Simulation summary

| compound | symmetry | system | method | remark | work function [eV] |
|---|---|---|---|---|---|
| (100) Ge1 Hf1 Ta1 surface | I4/mmm | 7.7 Å thin film | HISS | - | 4.34 |
| (001) theta-CuGa2 surface | - | 11.5 Å thin film | PBEsol | doubtful | 4.75 |
| (110) Ag1 Mg1 Sn1 surface | F-43m | 4.6 Å thin film | r2SCAN | - | 4.22 |
| (0001) Ga1 Rh2 Sc4 surface | R-3m | 21.8 Å thin film | r2SCAN | - | 2.77 |